DFT results

According to HSE06 hybrid DFT, MgZnSn2P4O16 (space group C2/m) (remark: doubtful: it includes the strain energy of another functional's geometry) has a mixing energy relative to MgSnP₂O₈ and ZnSnP₂O₈ in the C2/m structure of 0.922 meV atom⁻¹.